First-principles data

With r2SCAN+D3(BJ)-ATM, we obtain for a neutral Zr-on-Na antisite defect (Zr_Na) in Na2ZrF6 (P-31m, #162) (cell size N_atoms = 27) a total spin moment per cell of 3 μB and a maximum spin magnetic moment on a single atom of 0.799 μB.
Calculations on Ta2WMo (Fm-3m, #225) with r²SCAN yield a D(E) averaged from about 0.4 eV below to about 0.4 eV above E_F of 0.734 states/eV per atom.
With GGA-PBEsol, we obtain for Ba2AuCu(11-20) (R3m, #160) (t_film = 4.5 Å) a surface energy σ of 0.58 J/m2.
With GGA-PBEsol, we obtain for Cd4Zn6TeS3Se6 (Pm, #6) a calculated density of 5.293 g cm⁻³, a mean nearest-neighbour distance of 2.435 Å, a length of lattice vector a of 7.059 Å, a length of lattice vector b of 4.088 Å, a length of lattice vector c of 16.90 Å and a cell angle beta (conventional cell) of 97.89 deg.
With MACE-MPA-0 (machine-learned potential), we obtain for La2ScAlO6 (R-3) a heat of formation of -3.56 eV per atom.
Calculations on a neutral Fe monovacancy (V_Fe) in FeZnSn2O6 (R3, #146) (cell size N_atoms = 40) with PBEsol+DMFT yield a largest long-lived d-shell local moment in the paramagnetic state of 4.790 μB and a highest instantaneous on-site magnetic moment of the d electrons of 4.811 μB.
Calculations on a (010)-cut slab of SrMg5In6 (approximately 7 Å in thickness, {110}-oriented in the parent tetragonal frame, tin in place of the outermost indium) with r²SCAN yield a theoretical VBM–CBM gap of 0.00 eV.
Calculations on F on the S site (F_S) (next to 2 Hf and 1 Zr) in a sheet of HfZrS2Se2 (1 out of 12) with HSE (remark: doubtful: it includes the strain energy of another functional's geometry) yield a ΔE_sub of -1.64 eV.
Calculations on Al substituting for Fe in FeCo8Ni (Pm) (1 in 4) with GGA-PBEsol yield a length of lattice vector a of 2.460 Å, a length of lattice vector b of 3.985 Å, a length of lattice vector c of 10.75 Å, a mean distance between the dopant and its 12 nearest neighbours of 2.488 Å and a change in average atomic volume of 0.356 %.
Calculations on BaMgH4(110) (Cmcm, #63) (t_film = 7.9 Å) with r²SCAN yield a theoretical VBM–CBM gap of 2.82 eV.
Calculations on a neutral Cd interstitial in MgCdZn4O6 (P3) (36-atom cell, from the pure elements) with DFT-LDA (remark: doubtful: it includes the strain energy of another functional's geometry) yield a defect formation enthalpy ΔH_f of 3.42 eV.
With r²SCAN, we obtain for Li2Ti2Pt2AlGa (P4mm, #99) a calculated density of 8.228 g cm⁻³, a mean nearest-neighbour distance of 2.625 Å, a mean separation ⟨d⟩ between gallium and its 10 closest neighbors of 2.737 Å and a mean separation ⟨d⟩ between aluminum and its 10 closest neighbors of 2.732 Å.